First-principles data

Ziman's formula (on r2SCAN's electron-phonon coupling, with PBEsol's spin-orbit correction) predicts that LuZr2N3 in Immm, No. 71 has a rise of the phonon-limited resistivity with temperature at 300 K in r2SCAN, with any correction for spin-orbit coupling of 0.441 % per K. Ziman's formula (on r2SCAN's electron-phonon coupling, with PBEsol's spin-orbit correction) gives SrLa8Ir4 in C2/m, No. 12 a rise of the phonon-limited resistivity with temperature at 300 K in r2SCAN, with any correction for spin-orbit coupling of 0.340 % per K. Ziman's formula (on r2SCAN's electron-phonon coupling, with PBEsol's spin-orbit correction) predicts that Ti4WN4 in I4/m, No. 87 has a rise of the phonon-limited resistivity with temperature at 300 K in r2SCAN, with any correction for spin-orbit coupling of 0.438 % per K. Ziman's formula (on r2SCAN's electron-phonon coupling, with PBEsol's spin-orbit correction) gives Ti2Ta3Mo4 in P-3m1, No. 164 a rise of the phonon-limited resistivity with temperature at 300 K in r2SCAN, with any correction for spin-orbit coupling of 0.368 % per K. Ziman's formula (on r2SCAN's electron-phonon coupling, with PBEsol's spin-orbit correction) gives HfIr2Zn in Fm-3m a rise of the phonon-limited resistivity with temperature at 300 K in r2SCAN, with any correction for spin-orbit coupling of 0.352 % per K. Ziman's formula (on r2SCAN's electron-phonon coupling, with PBEsol's spin-orbit correction) predicts that Hf6C in P-31m, No. 162 has a rise of the phonon-limited resistivity with temperature at 300 K in r2SCAN, with any correction for spin-orbit coupling of 0.361 % per K. Ziman's formula (on r2SCAN's electron-phonon coupling, with PBEsol's spin-orbit correction) predicts that HfTiN2 in P4/mmm, No. 123 has a rise of the phonon-limited resistivity with temperature at 300 K in r2SCAN, with any correction for spin-orbit coupling of 0.392 % per K. Ziman's formula (on r2SCAN's electron-phonon coupling, with PBEsol's spin-orbit correction) gives Hf2TaGe2 in P4/mbm, No. 127 a rise of the phonon-limited resistivity with temperature at 300 K in r2SCAN, with any correction for spin-orbit coupling of 0.358 % per K. Ziman's formula (on r2SCAN's electron-phonon coupling, with PBEsol's spin-orbit correction) predicts that NaSn4Te5 in Immm has a rise of the phonon-limited resistivity with temperature at 300 K in r2SCAN, with any correction for spin-orbit coupling of 0.339 % per K. Ziman's formula (on r2SCAN's electron-phonon coupling, with PBEsol's spin-orbit correction) predicts that TiNiIr2 in Cmmm (spin-orbit: if heavy) has a rise of the phonon-limited resistivity with temperature at 300 K in r2SCAN, with any correction for spin-orbit coupling of 0.368 % per K. Ziman's formula (on r2SCAN's electron-phonon coupling, with PBEsol's spin-orbit correction) gives Hf3SiN2 in P63/mmc (spin-orbit: if heavy) a rise of the phonon-limited resistivity with temperature at 300 K in r2SCAN, with any correction for spin-orbit coupling of 0.395 % per K. Ziman's formula (on r2SCAN's electron-phonon coupling, with PBEsol's spin-orbit correction) predicts that platinum digermanide in Pnnm, No. 58 has a rise of the phonon-limited resistivity with temperature at 300 K in r2SCAN, with any correction for spin-orbit coupling of 0.356 % per K.